Calculated properties

formula; case; functional; remark; result
otherwise clean Si(001)-(2×1) surface; "band of the Si-Cl stretch of Cl bonded to Si (mixed with the motion of the slab's own bonds; one mode per cell) at the reacting site before the step Cl* + H* → HCl(g) (at the two atoms of one dimer (Si-Cl and Ge-H)), in-plane cell area of 2.4 nm²"; DFT-PBEsol; -; average bond length for the stretching mode 2.081 Å
low-cristobalite SiO2(101) (single-silanol coverage: 4.9 nm⁻²); "band of the antisymmetric Ru-C stretch of CH bonded to two C and Ru (mixed with the skeletal bend at CH bonded to two C and Ru; one mode per cell) at the reacting site after the step O-H* + Ru(EtCp)(dmpd) → O-Ru(EtCp)* + Hdmpd (dmpd = 2,4-dimethylpentadienyl), in-plane cell area of 1.6 nm²"; r2SCAN+rVV10; the product may have lower forms; "average bond length for the stretching mode 2.095 Å; Cartesian harmonic force constant k coupling the two atoms along their bond 9.5 eV/Å²; band composition (share of the assigned motion) 51 %"